Calculated properties

## IrSr2Li3O6 in P-1
r2SCAN results
minimum Li–O interatomic distance: 1.91 Å
minimum Ir–O interatomic distance: 1.94 Å
minimum Sr–O interatomic distance: 2.45 Å

## TlNaCs2Sb2 in Ibam
r2SCAN+rVV10 results
minimum Tl–Sb interatomic distance: 2.99 Å
minimum Na–Sb interatomic distance: 3.21 Å
minimum Cs–Sb interatomic distance: 3.81 Å

## Ga5Zn2Mg4 in P2/m
r2SCAN results
distance between nearest zinc atoms: 2.52 Å
minimum Zn–Ga interatomic distance: 2.60 Å
distance between nearest gallium atoms: 2.72 Å
minimum Mg–Zn interatomic distance: 2.87 Å

## ScSrAs in P4/nmm
r2SCAN+rVV10 results
minimum Sc–As interatomic distance: 2.79 Å
minimum Sr–As interatomic distance: 3.27 Å

## GaV3 in Cmcm
r2SCAN results
minimum V–Ga interatomic distance: 2.56 Å
distance between nearest vanadium atoms: 2.56 Å

## URb2Cl6 in P21/c
r2SCAN+U results
minimum U–Cl interatomic distance: 2.62 Å
minimum Rb–Cl interatomic distance: 3.34 Å

## CaCuGa in C2/m
r2SCAN results
minimum Cu–Ga interatomic distance: 2.52 Å
minimum Ca–Cu interatomic distance: 2.99 Å

## VRh2Ge in Pmmn
r2SCAN results
minimum Rh–V interatomic distance: 2.59 Å
minimum Rh–Ge interatomic distance: 2.64 Å

## Ga2CuPd4Ni in P4/mmm
r2SCAN results
minimum Ni–Pd interatomic distance: 2.60 Å
minimum Pd–Ga interatomic distance: 2.60 Å
minimum Pd–Cu interatomic distance: 2.61 Å

## NiCuS4 in C2/c
r2SCAN+rVV10 results
distance between nearest sulfur atoms: 2.06 Å
minimum Ni–S interatomic distance: 2.16 Å
minimum Cu–S interatomic distance: 2.22 Å

## Al3PmSrO7 in Cmm2
r2SCAN results
minimum Al–O interatomic distance: 1.72 Å
minimum Pm–O interatomic distance: 2.33 Å
minimum Sr–O interatomic distance: 2.54 Å

## CuPd8Cr2 in C2/m
r2SCAN results
minimum Cr–Pd interatomic distance: 2.66 Å
minimum Pd–Cu interatomic distance: 2.67 Å

## NbHf2C3 in Pnma
r2SCAN results
minimum Nb–C interatomic distance: 2.27 Å
minimum Hf–C interatomic distance: 2.28 Å

## Ga4PdRhSr2 in Amm2
r2SCAN results
minimum Rh–Ga interatomic distance: 2.55 Å
minimum Pd–Ga interatomic distance: 2.59 Å
minimum Sr–Rh interatomic distance: 3.01 Å
minimum Sr–Pd interatomic distance: 3.04 Å

## CePbLi2Cl8 in P-1
r2SCAN+rVV10 results
minimum Li–Cl interatomic distance: 2.32 Å
minimum Ce–Cl interatomic distance: 2.59 Å
minimum Pb–Cl interatomic distance: 2.82 Å

## MgMnRu4Ga2 in P4/mmm
r2SCAN results
minimum Mn–Ru interatomic distance: 2.57 Å
minimum Ru–Ga interatomic distance: 2.57 Å
minimum Mg–Ru interatomic distance: 2.64 Å

## WSm6O12 in R-3
r2SCAN results
minimum W–O interatomic distance: 1.94 Å
minimum Sm–O interatomic distance: 2.25 Å

## C4N2S2BrCl in Pnma
r2SCAN+rVV10 results
minimum C–N interatomic distance: 1.16 Å
distance between nearest carbon atoms: 1.37 Å
minimum N–S interatomic distance: 1.62 Å
minimum C–Cl interatomic distance: 1.71 Å
minimum C–S interatomic distance: 1.74 Å
minimum C–Br interatomic distance: 1.90 Å

## BiSc in P63/mmc
r2SCAN+rVV10 results
minimum Sc–Bi interatomic distance: 3.01 Å

## H4B2O4 in P21/c
r2SCAN+rVV10 results
minimum H–O interatomic distance: 0.98 Å
minimum B–O interatomic distance: 1.37 Å

## Ca4Ag5Au2 in P2/m
r2SCAN results
distance between nearest gold atoms: 2.74 Å
minimum Ag–Au interatomic distance: 2.77 Å
distance between nearest silver atoms: 2.83 Å
minimum Ca–Au interatomic distance: 2.96 Å
minimum Ca–Ag interatomic distance: 3.05 Å

## Rh7Ba3B2 in R-3m
r2SCAN results
minimum Rh–B interatomic distance: 2.18 Å
distance between nearest rhodium atoms: 2.71 Å
minimum Ba–Rh interatomic distance: 3.17 Å

## GaAl7 in Fm-3m
r2SCAN results
distance between nearest aluminum atoms: 2.83 Å
minimum Ga–Al interatomic distance: 2.83 Å

## In3Sc5La in P-62m
r2SCAN results
minimum Sc–In interatomic distance: 2.85 Å
distance between nearest lanthanum atoms: 2.90 Å
distance between nearest scandium atoms: 3.14 Å